DD-PBE0 on HSE06 geometries run on α-Al2O3 (R-3c), C on Al's site next to Mg on Al's site, charge +2, spin 1, about C1 symmetry, nucleus: O with 2 Al at 1.85 to 1.90 Å and 1 Mg at 1.97 Å, with the most spin finished: a_iso(¹⁷O) = -28.2 MHz, ¹⁷O anisotropic hfi parameter (A∥ − a)/2 = -64.3 MHz, quadrupolar coupling constant χ of oxygen-17 = -14.4 MHz, net unpaired spin inside the atomic Voronoi polyhedron = 0.847 electrons
DFT-HSE06 run on HfO2 (Pca21), Al on Hf's site next to Al on Hf's site, charge -1, spin 1/2, about C1 symmetry, nucleus: O with 1 Al at 2.03 Å, 2 Hf at 2.05 to 2.16 Å and 1 O at 2.23 Å, 2.23 Å from the atom with the most spin (remark: this charge is never the stable one; the electron may be partly the host's own) finished: a_iso(¹⁷O) = -62.4 MHz, ¹⁷O anisotropic hfi parameter (A∥ − a)/2 = -39.1 MHz, quadrupolar coupling constant χ of oxygen-17 = -2.62 MHz, electric field gradient asymmetry parameter = 0.49, net unpaired spin inside the atomic Voronoi polyhedron = 0.233 electrons, s-orbital spin population in the atom's PAW sphere = 0.009 electrons